DFT results

When Zr substituting for Ti (next to 8 Ti, 2 W and 4 Zn) in Ti5WZn2 (I4/mmm) (1 in 20) is calculated with r²SCAN, the unit-cell parameter a is 4.518 Å, the c is 12.66 Å, the average of the 14 shortest interatomic distances from the doping site is 2.998 Å and the lattice volume change on a per-atom basis is 1.169 %.
When P substituting for Te in WMo3Se6Te2 (P-6m2) (1 in 6) is calculated with r2SCAN+D3(BJ), the unit-cell parameter a is 3.343 Å, the c is 26.44 Å, the average of the 3 shortest interatomic distances from the doping site is 2.390 Å and the lattice volume change on a per-atom basis is -1.394 %.
When trigonal Al₂Ga₃InN₆ (P31m) is calculated with r²SCAN, the unit-cell parameter a is 5.570 Å and the c is 5.192 Å.
When super-Cmcm InSb is calculated with GGA-PBEsol, the unit-cell parameter a is 6.031 Å, the unit cell dimension b is 6.145 Å and the c is 17.64 Å.
We ran r²SCAN on substitutional Na on the Zr site in WC-type ZrTe (1-in-18 replacement) and found that its unit-cell parameter a is 3.828 Å, its c is 3.868 Å, its average of the 6 shortest interatomic distances from the doping site is 2.976 Å and its lattice volume change on a per-atom basis is 1.188 %.
When substitutional As on the Te site in a sheet of WSTe (1-in-12 replacement) is calculated with r²SCAN, the unit-cell parameter a is 3.357 Å, the unit cell dimension b is 5.788 Å, the geometric thickness (center to center of the outermost atoms) is 3.782 Å, the average of the 3 shortest interatomic distances from the doping site is 2.565 Å and the relative variation of the area per atom is -0.515 %.
When a (10-11) film of W3Te4 (about 14 Å thick) is calculated with GGA-PBEsol, the unit-cell parameter a is 7.043 Å, the unit cell dimension b is 7.043 Å, the average nearest-neighbor distance is 2.700 Å and the geometric thickness (center to center of the outermost atoms) is 12.42 Å.
We ran r²SCAN on substitutional Si on the Ga site (12-fold site) in tetragonal Ga₅IrU (P4/mmm) (1-in-20 replacement) and found that its unit-cell parameter a is 4.292 Å, its c is 6.697 Å, its average of the 12 shortest interatomic distances from the doping site is 2.962 Å and its lattice volume change on a per-atom basis is -0.543 %.